Computed values

[r2SCAN meta-GGA] a-InGaZnO₄ (low density, 5.53 g/cc), O atom (bonded to 1 In and 2 Ga; 3.18 Å from the defect) at an O vacancy (charge +2; the missing O was bonded to 2 In, 1 Ga and 1 Zn; nearest metals Zn at 2.2 Å, In at 2.5 Å, In at 2.6 Å, Ga at 3.0 Å and Ga at 3.3 Å) (remark: not checked against measurements; a learned potential made the glass; includes a lasting rearrangement of the glass; without the cell's charged background, about 0.2 eV higher per unit of positive charge; with the core hole its sign may differ): initial-state O 1s binding-energy shift (relative to its element's mean in the defect-free film) = 0.57 eV, initial-state O 1s binding-energy shift (relative to the same atom without the defect) = -0.27 eV
[r2SCAN meta-GGA] amorphous phase of In-Ga-Zn-O with 4:1:1 cation stoichiometry, O atom (bonded to 3 In; 1.62 Å from the defect) at an O vacancy holding two H (charge +2; as one H on metal and a hydroxyl; the missing O was bonded to 3 In and 1 Zn; nearest metals Zn at 1.9 Å, In at 2.1 Å, In at 2.2 Å, In at 2.4 Å and In at 3.6 Å) (remark: not checked against measurements; a learned potential made the glass; without the cell's charged background, about 0.2 eV higher per unit of positive charge; with the core hole its sign may differ): initial-state O 1s binding-energy shift (relative to its element's mean in the defect-free film) = -0.36 eV, initial-state O 1s binding-energy shift (relative to the same atom without the defect) = 0.42 eV
[r2SCAN meta-GGA] amorphous phase of In-Ga-Zn-O with 3:1:2 cation stoichiometry, O atom (bonded to 1 In, 1 Ga and 2 Zn; 3.50 Å from the defect) at interstitial H (charge -1; as a hydroxyl; nearest metals Zn at 2.5 Å, Ga at 2.6 Å, Zn at 2.6 Å, Zn at 2.6 Å and In at 2.7 Å) (remark: not checked against measurements; a learned potential made the glass; it may ionize in a larger cell; metals trap two of the electrons, and in HSE06 such forms are almost never as stable as charge +1; includes a lasting rearrangement of the glass; without the cell's charged background, about 0.2 eV higher per unit of positive charge; with the core hole its sign may differ): initial-state O 1s binding-energy shift (relative to its element's mean in the defect-free film) = 0.36 eV, initial-state O 1s binding-energy shift (relative to the same atom without the defect) = -0.12 eV
[r2SCAN meta-GGA] amorphous In-Ga oxide (In:Ga = 1:2), O atom (bonded to 2 In and 2 Ga; 3.42 Å from the defect) at an O vacancy holding one H (charge -1; as H on metal; the missing O was bonded to 4 In; nearest metals In at 2.0 Å, In at 2.1 Å, In at 2.2 Å, In at 2.8 Å and Ga at 3.3 Å) (remark: not checked against measurements; a learned potential made the glass; metals trap two of the electrons, and in HSE06 such forms are almost never as stable as charge +1; without the cell's charged background, about 0.2 eV higher per unit of positive charge; with the core hole its sign may differ): initial-state O 1s binding-energy shift (relative to its element's mean in the defect-free film) = 0.22 eV, initial-state O 1s binding-energy shift (relative to the same atom without the defect) = 0.21 eV